Calculated properties

formula & symmetry & case & theory & electron affinity [eV] \\
\hline
ordered Ge$_{0.75}$Si$_{0.25}$ & No. 12 & (110) slab, 3.8 Å film, hydrogen-capped & PBEsol & 2.83 \\